Computed values

GaAs (space group F-43m), 90° Shockley partial, Burgers vector 1/6⟨112⟩, line along ⟨110⟩, glide plane (111), core structure: glide set, with the single-period reconstruction, dipole array with cores 20 Å apart; HSE06 on r²SCAN geometries (remark: not checked against measurements; the cell has little or no gap, so it may not be converged); average line energy of the As- and Ga-terminated dislocation cores, sum of core, elastic strain and fault terms 0.619 eV/Å
BP (space group F-43m), Lomer edge dislocation, Burgers vector 1/2⟨110⟩, line along ⟨110⟩, glide plane (001), core structure: 5/7 ring, dipole array with cores 15 Å apart; dielectric-dependent r²SCAN hybrid on r²SCAN geometries (remark: not checked against measurements; the crystal between the cell's cores is strongly sheared); dislocation line energy (core + elastic), average of the B and P cores 2.020 eV/Å